Simulation summary

compound  space group  case  method  remark  workfunction [eV]
Fe5WSi4  P4/mmm  (110) surface, 7.7 Å film  GGA-PBEsol  -  4.93
orthorhombic MoTi(010) surface  Pmmn, no. 59  7.9 Å slab  HSE  -  3.35
TaRu3  R-3m  (0001) surface, 15.4 Å film  HSE  -  4.53
orthorhombic RhNb(001) surface  Pmma, no. 51  4.8 Å slab  HSE  -  4.32
Ag2Ta3  -  thin film exposing the (110) face, ~7 Å thick, outermost Ag replaced by Au  GGA-PBEsol  -  4.77
Mn3Ga2Al  Cmmm  (100) surface, 7.6 Å film  HISS  -  4.23
In3Zr  -  thin film exposing the (100) face, ~11 Å thick, outermost In replaced by Mg  r²SCAN  -  3.89
RhTeBr  -  neutral tellurium-on-bromine antisite in a sheet, 36-site supercell  GGA-PBEsol  doubtful  5.46
rhombohedral AlInTe3  R3m, no. 160  isolated sheet, 2-layer  r2SCAN+D3(BJ)  doubtful  5.41
hexagonal In2Ag3La(10-10) surface  P6_3/mmc, no. 194  8.3 Å slab  r²SCAN  -  4.07
cubic InIr2Mg(110) surface  Fm-3m, no. 225  6.7 Å slab  r²SCAN  -  4.64
monoclinic Zr6C5O(010) surface  C2/m, no. 12  9.9 Å slab  HSE  -  3.40